the reaction cyclo[C(CC)CHCHC(CH)CHCH]* + O* → cyclo[C(C)CHCHC(CC)CHCH]* + OH* on Ru(0001) by r2SCAN+rVV10//rev-vdW-DF2 (remark: the same calculation in rev-vdW-DF2 missed its lab check) → activation barrier from the separately adsorbed reactants 1.66 eV
the reaction SiI* + H* → HI* + Si* on Ni/Si-terminated NiSi(111) by RPBE//rev-vdW-DF2 → activation barrier from the separately adsorbed reactants 1.70 eV
reaction Ir(hfac)(CO)2* + O* → Ir(CO)2* + CF3C(O)2CHC(CF3)O* on Ir(111), hfac: hexafluoroacetylacetonate by rev-vdW-DF2 (remark: this method missed its lab check; only an estimate, as no saddle converged) → activation barrier from the separately adsorbed reactants 2.22 eV
the reaction TiHI3* + H* → TiI3* + H2* on Al-terminated Al3Ti(110) by r2SCAN+rVV10//rev-vdW-DF2 (remark: the same calculation in rev-vdW-DF2 missed its lab check; may include the slab's own magnetism; the saddle is only one stage's, and another may be higher; DFT didn't follow the whole path) → activation barrier from the separately adsorbed reactants 0.78 eV
Ti(NH)F* + H* -> Ti(NH)* + HF* on N/Ti-terminated TiN (100) by RPBE//rev-vdW-DF2 (remark: freeing the products takes more than this barrier; a reactant or product has no intact minimum) → activation barrier from the separately adsorbed reactants 2.19 eV
the reaction HCOOH* + I* → HCOO* + HI* on Mo(111) by optB88-vdW//rev-vdW-DF2 (remark: the same calculation in rev-vdW-DF2 missed its lab check) → activation barrier from the separately adsorbed reactants 1.46 eV
Al(CH₃CH(CH₂)CH₃)2* + NiCl₂* → Al(CH₃CH(CH₂)CH₃)2Cl* + NiCl* on the Al/Ni-terminated NiAl(110) surface by rev-vdW-DF2 (remark: this method missed its lab check; the saddle has no imaginary mode on a rigid slab) → activation barrier from the separately adsorbed reactants 0.42 eV
the reaction H2O* + O* → 2 OH* on Rh(111) by optB88-vdW//rev-vdW-DF2 (remark: the same calculation in rev-vdW-DF2 missed its lab check; a lower minimum lies just before the saddle) → activation barrier from the separately adsorbed reactants 0.38 eV
reaction W((CH3)3CN)2* + O* → W(CH3C(CH2)(CH3)N)((CH3)3CN)* + OH* on W(110) by optB88-vdW//rev-vdW-DF2 (remark: the same calculation in rev-vdW-DF2 missed its lab check) → activation barrier from the separately adsorbed reactants 1.73 eV
chlorine abstraction from CpTiCl3* by Al(CH₃)₂Cl* to yield CpTiCl2* and Al(CH₃)₂Cl₂* on the Al-terminated (110) surface of γ-TiAl by RPBE//rev-vdW-DF2 (remark: may include the slab's own magnetism; the program warned about an electronic state; a lower minimum lies just before the saddle; only an estimate, as no saddle converged; further bonds break past the saddle) → activation barrier from the separately adsorbed reactants 0.86 eV
reaction SiCH₃* + H* → CH₄* + Si* on Si-terminated NiSi₂(111) by r2SCAN+rVV10//rev-vdW-DF2 (remark: the same calculation in rev-vdW-DF2 missed its lab check) → activation barrier from the separately adsorbed reactants 2.02 eV
elementary step CHCHC(CHC)CHC* + O* → CCHC(CHC)CHC* + OH* on Co(0001) by optB88-vdW//rev-vdW-DF2 (remark: the same calculation in rev-vdW-DF2 missed its lab check) → activation barrier from the separately adsorbed reactants 1.32 eV
surface reaction AlH(CH₃)₂Cl(ads) + Ir(CO)₃(ads) → Al(CH₃)₂Cl(ads) + IrH(CO)₃(ads) on Al/Ir-terminated IrAl(110) by r2SCAN+rVV10//rev-vdW-DF2 (remark: the same calculation in rev-vdW-DF2 missed its lab check; a bond is so stretched that an adsorbate may be little more than its pieces) → activation barrier from the separately adsorbed reactants 1.13 eV
conversion of adsorbed MoO₂Cl₂ and adsorbed SiH₃ into adsorbed MoO₂Cl and adsorbed SiH₃Cl on Si-terminated tetragonal MoSi₂(112) by r2SCAN+rVV10//rev-vdW-DF2 (remark: the same calculation in rev-vdW-DF2 missed its lab check; only an estimate, as no saddle converged) → activation barrier from the separately adsorbed reactants 3.51 eV